DFT results

1. trigonal ordered Cd0.5Zn0.5S(11-20) surface [P3m1], 4.0 Å film: DFT-LDA (remark: doubtful: it includes the strain energy of another functional's geometry) surface energy γ 0.4 J/m²
2. TiMo4 [Fmmm], (010) surface, 4.5 Å film: EAM (force field) surface energy γ 2.0 J/m²
3. monoclinic Ni3Ga4(001) surface [C2/m], 9.3 Å film: PET-OMat-S (machine-learned potential) surface energy γ 1.1 J/m²
4. Co2AsSb [Cm], (010) surface, 11.0 Å film: r2SCAN meta-GGA (remark: doubtful: it includes the strain energy of another functional's geometry) surface energy γ 1.2 J/m²
5. tetragonal RuIr(110) surface [P4/mmm], 9.6 Å film: WC (remark: doubtful: it includes the strain energy of another functional's geometry) surface energy γ 3.5 J/m²
6. rocksalt TiC(001) surface, 12.9 Å film: GGA-PBEsol surface energy γ 1.9 J/m²; vs lab value: TiC (Fm-3m): mean surface energy 1.19 J/m² (face)
7. orthorhombic IrCo2Ag(110) surface [Pmmm], 4.3 Å film: SevenNet-l3i5 (machine-learned potential) (remark: doubtful) surface energy γ 1.8 J/m²
8. cubic YPb3(111) surface [Pm-3m], 17.0 Å film: GGA-PBE surface energy γ 0.4 J/m²
9. phi-AgIn2(101) surface [I4/mcm], 6.6 Å film: PET-MAD-S 1.6 (machine-learned potential) surface energy γ 0.6 J/m²
10. orthorhombic TiGeO4(100) surface [Cmmm], 6.4 Å film: MACE-MPA-0 (machine-learned potential) surface energy γ 0.4 J/m²
11. cubic PdCd3(111) surface [Pm-3m], 9.6 Å film: DFT-LDA (remark: doubtful: it includes the strain energy of another functional's geometry) surface energy γ 0.9 J/m²
12. trigonal GaAl2Sb3(11-20) surface [P3m1], 8.8 Å film: MACE-MPA-0+D3(BJ) (machine-learned potential) surface energy γ 0.7 J/m²